ωB97M-V/SMD//B3LYP-D4 with no outer waters gives aqueous [Co(C2H8N2)(H2O)4]²⁺ (octahedral, quartet, ligand bound by 2 amine N; ligand, in any protonation state: ethylenediamine) an intrinsic atomic orbital partial charge on cobalt of 1.39 e, an intrinsic atomic orbital charge on the ethylenediamine ligand of 0.26 e, an average IAO charge per water ligand of 0.09 e, an intrinsic atomic orbital (IAO) charge of the most positive hydrogen of 0.433 e and an unpaired spin population on the Co atom of 2.78.

ωB97M-V/SMD//B3LYP-D4 with no outer waters gives CoF(OH)(H2O)4⁺ (aq) (octahedrally coordinated, singlet spin state) an intrinsic atomic orbital partial charge on cobalt of 1.51 e, an IAO charge on the F ligand of -0.69 e, an average IAO charge per water ligand of 0.18 e, a q_IAO(OH ligand) of -0.55 e and an intrinsic atomic orbital (IAO) charge of the most positive hydrogen of 0.447 e.

ωB97M-V/SMD//B3LYP-D4 with no outer waters gives Co(H2PO4)(H2O)5⁺ (aq) (octahedral, quartet, ligand bound by 1 phosphoryl O, protonated at phosphoryl O ×2; ligand, in any protonation state: phosphate) an intrinsic atomic orbital partial charge on cobalt of 1.43 e, an IAO fragment charge of the H2PO4 ligand of -0.78 e, an average IAO charge per water ligand of 0.07 e, an intrinsic atomic orbital (IAO) charge of the most positive hydrogen of 0.437 e and an unpaired spin population on the Co atom of 2.80.